DFT results

alpha-Al2O3 [R-3c], Au on Al's site, net spin 1 μB at charge +1 and 2 μB at charge 0; DD-r²SCAN (remark: such values missed their lab check); E_rel (q = +1, from the q = 0 geometry) 1.43 eV; S (q = +1, from the q = 0 geometry) 23; effective vibrational energy ħΩ of the charge +1 state along the +1/0 configuration coordinate 54 meV; E_rel (q = 0, from the q = +1 geometry) 1.59 eV; S (q = 0, from the q = +1 geometry) 27; effective vibrational energy ħΩ of the charge 0 state along the +1/0 configuration coordinate 52 meV
4H-silicon carbide, Al–Si complex (Al_{Si}–Si_{C}), on the quasi-cubic site of C and the quasi-cubic site of Si, net spin 0 μB at charge +1 and 1 μB at charge 0; DFT-r2SCAN (remark: such values missed their lab check); E_rel (q = +1, from the q = 0 geometry) 0.37 eV; S (q = +1, from the q = 0 geometry) 9.0; effective vibrational energy ħΩ of the charge +1 state along the +1/0 configuration coordinate 34 meV; E_rel (q = 0, from the q = +1 geometry) 0.43 eV; S (q = 0, from the q = +1 geometry) 10; effective vibrational energy ħΩ of the charge 0 state along the +1/0 configuration coordinate 35 meV